Calculated properties

monoclinic PdNiY₄ (space group C2/c) by r²SCAN → zz component of the Ni electric-field-gradient tensor in its principal axis system 5.13 ×10²¹ V/m², nickel electric field gradient (EFG) asymmetry parameter 0.88, absolute value of the nuclear quadrupole coupling constant of nickel 20.1 MHz, frequency of the uppermost Ni NQR line 11.3 MHz, zz component of the Pd electric-field-gradient tensor in its principal axis system 5.79 ×10²¹ V/m², palladium electric field gradient (EFG) asymmetry parameter 0.47
orthorhombic NiMo₂WB₃ (space group Cmcm) by r²SCAN → zz component of the Ni electric-field-gradient tensor in its principal axis system -2.65 ×10²¹ V/m², nickel electric field gradient (EFG) asymmetry parameter 0.89, absolute value of the nuclear quadrupole coupling constant of nickel 10.4 MHz, frequency of the uppermost Ni NQR line 5.84 MHz
monoclinic VCe₂Na₃Se₆ (space group C2/m) by r2SCAN+rVV10 → zz component of the V electric-field-gradient tensor in its principal axis system -1.48 ×10²¹ V/m², vanadium electric field gradient (EFG) asymmetry parameter 0.13, absolute value of the nuclear quadrupole coupling constant of vanadium 1.87 MHz, frequency of the uppermost V NQR line 0.399 MHz
GdInO3 (space group Pnma) by r²SCAN → zz component of the Gd electric-field-gradient tensor in its principal axis system -20.2 ×10²¹ V/m², gadolinium electric field gradient (EFG) asymmetry parameter 0.70, absolute value of the nuclear quadrupole coupling constant of gadolinium 622 MHz, frequency of the uppermost Gd NQR line 335 MHz, zz component of the In electric-field-gradient tensor in its principal axis system 4.02 ×10²¹ V/m², indium electric field gradient (EFG) asymmetry parameter 0.75